Calculated properties

Q: What does HSE06 give for a manganese-on-silicon substitution (Mn$_{Si}$) in sinoite (Si$_{2}$N$_{2}$O) (in its lowest form at each charge) (remark: not checked against measurements)?
A: The (-/2-) level relative to the valence band maximum is 3.78 eV, the shift per unit pressure of the (-1/-2) defect level measured from the valence band edge, E$_{T}$ − E$_{V}$ is 39 meV/GPa and the pressure coefficient of E$_{C}$ − ε(-1/-2) is 19 meV/GPa.

Q: What does ωB97X-D3(BJ) give for gaseous InH2(NHMe)⁻ (doublet, anion of: dihydrido(methylamido)indium)?
A: The vibrational zero-point energy is 1.716 eV.

Q: What does optB88-vdW//r2SCAN+rVV10 give for the reaction Hf(NMe2)4 → C8H23HfN4* + H* (by C-H scission; Hf(NMe2)4 = tetrakis(dimethylamido)hafnium) at a full inhibitor layer of butanal (bound by butanal → C4H7O* + H*; 3.8 per nm²), less one molecule per cell, on clean TiSi$_{2}$(001) with the C54 structure (1.57 nm² cell) (remark: not checked against measurements; a product has no bond to the surface, and might desorb; the inhibitors move aside, over an unknown barrier; the slab has a lower form)?
A: The reaction energy with the products still adsorbed, referenced to the separated reactants is -0.20 eV.

Q: What does r2SCAN+rVV10 give for SiCl$_{4}$ on a-SiO$_{2}$ with 2.1 Me3SiO and 2.1 OH per nm² (coverage 0.69 per nm², intact) (remark: one small patch, and a learned potential made the glass)?
A: The closest nonbonded contact between adsorbate Cl and surface O is 3.22 Å and the largest-magnitude change in Si-Cl bond length on adsorption (signed) is -0.009 Å.

Q: What does HSE06 on r2SCAN geometries give for an O atom (bonded to 2 Ga and 1 Zn; 3.46 Å from the defect) at interstitial H (charge -1; as H on metal; nearest metals Zn at 1.8 Å, In at 1.8 Å, Ga at 2.6 Å, Zn at 2.9 Å and Zn at 3.0 Å) in amorphous In-Ga-Zn oxide (In:Ga:Zn = 1:3:2) (remark: such values missed their lab check; a learned potential made the glass; usually not the lowest form at this charge)?
A: The NQCC C_Q for ¹⁷O is -4.85 MHz.

Q: What does r²SCAN give for an O atom (neighbours Ga at 1.86 Å (which has 3 O), Zn at 1.92 Å (4 O), Zn at 2.01 Å (5 O), Zn at 2.07 Å (4 O); 2.94 Å from the defect) at an O vacancy (charge +1; the missing O was bonded to 1 Ga and 2 Zn; nearest metals Ga at 1.9 Å, Zn at 2.2 Å, Zn at 2.3 Å, Zn at 3.3 Å and Zn at 3.4 Å) in amorphous ternary oxide containing gallium and zinc in a mole ratio of 1 to 2 (remark: a learned potential made the glass; this form is never the stable one in HSE06)?
A: The site-projected s spin magnetisation (PAW sphere) is 0.006 electrons and the atomic p spin population (PAW sphere) is 0.043 electrons.

Task: estimate the ωB97X-D3(BJ) result for the reactant complex of the gas-phase abstraction Ru(EtCp)2 + H → Ru(cyclo[C(CH2CH2)CHCHCHCH])(EtCp) + H2 (doublet).
Answer: C-H internuclear distance for the bond broken in going from reactants to products 1.10 Å, Mayer bond index of the C-H bond that the reaction cleaves 0.97, H–H distance (bond formed in the reaction) 4.57 Å and H–H Mayer bond order (bond formed in the reaction) 0.00

Task: estimate the PBEsol result for orthorhombic Pca2_1 HfO$_{2}$ with Y and Ce on 6.25% and 3.12% of the cation sites and compensating V_O on 1.56% of the O sites (stress-free, one quasi-random Hf29Y2CeO63 cell) (remark: not checked against measurements).
Answer: calculated VBM–CBM gap (counting any defect levels) 1.77 eV